Computed values

triclinic YNb2O5N (space group P1, #1); DFT-r2SCAN; valence-band separation Ev1 − Ev2 0.05 eV
triclinic Rb2AgAsS4 (space group P-1, #2); r2SCAN+rVV10; K/G 2.28; speed of longitudinal sound waves 3.04 km/s; shear sound velocity 1.60 km/s; Debye-averaged speed of sound 1.79 km/s; θ_Debye 176 K; lower limit of lattice thermal conductivity 0.38 W/m·K